Simulation summary

Calculations on RbGaAs [C2/m] with r²SCAN+rVV10 yield a hole effective mass at 8° from the a axis of 0.30 m₀, a hole effective mass along the b axis of 1.2 m₀ and a hole mass 8° off the ab-plane normal of 1.7 m₀. Calculations on Na2ThUN4 [P2/m, no. 10] with r2SCAN yield a mh* (15° from c) of 0.53 m₀, a hole effective mass along the b axis of 2.0 m₀ and an effective hole mass along a direction tilted 15° from the normal to the b–c plane of 6.4 m₀. Calculations on Sr6MgRu2O12 [C2/m, no. 12] with r2SCAN yield a hole effective mass along the b axis of 3.0 m₀, a hole effective mass at 3° from the a axis of 3.7 m₀ and a hole mass 3° off the ab-plane normal of 6.2 m₀. Calculations on KTaWO6 [Ima2, no. 46] with r2SCAN yield a hole effective mass along the a axis of 1.4 m₀, a hole effective mass along the b axis of 3.9 m₀ and a hole effective mass along c of 7.0 m₀.